Computed values

Q: What does scalar-relativistic r2SCAN give for an isolated pair of neutral N and Zn atoms (lowest electronic state found, head-on collision, by centre-of-mass energy) (remark: not checked against measurements)?
A: The distance of closest approach r_0 at E = 1000 eV is 0.3755 Å and the distance of closest approach r_0 at E = 3000 eV is 0.2321 Å.

Task: estimate the scalar-relativistic PBE0 result for an isolated pair of neutral Ne and P atoms (lowest electronic state found, head-on collision, by centre-of-mass energy) (remark: not checked against measurements).
Answer: distance of closest approach r_0 at E = 1 eV 2.137 Å, distance of closest approach r_0 at E = 3 eV 1.759 Å, distance of closest approach r_0 at E = 10 eV 1.281 Å, distance of closest approach r_0 at E = 30 eV 1.014 Å, distance of closest approach r_0 at E = 100 eV 0.773 Å and distance of closest approach r_0 at E = 300 eV 0.571 Å

Q: What does scalar-relativistic LDA give for the Sc–Y pair (neutral atoms, isolated) (lowest state identified, atoms colliding head-on, vs. initial relative kinetic energy) (remark: not checked against measurements)?
A: The distance of closest approach r_0 at E = 1 eV is 1.829 Å, the distance of closest approach r_0 at E = 3 eV is 1.734 Å, the distance of closest approach r_0 at E = 10 eV is 1.557 Å, the distance of closest approach r_0 at E = 30 eV is 1.329 Å, the distance of closest approach r_0 at E = 100 eV is 1.053 Å and the distance of closest approach r_0 at E = 300 eV is 0.810 Å.

Q: What does scalar-relativistic PBE0 give for the F–Tl pair (neutral atoms, isolated) (lowest state identified, atoms colliding head-on, vs. initial relative kinetic energy) (remark: not checked against measurements; lacks spin-orbit coupling, which matters here)?
A: The distance of closest approach r_0 at E = 1 eV is 1.544 Å, the distance of closest approach r_0 at E = 3 eV is 1.495 Å, the distance of closest approach r_0 at E = 10 eV is 1.378 Å, the distance of closest approach r_0 at E = 30 eV is 1.209 Å and the distance of closest approach r_0 at E = 100 eV is 0.967 Å.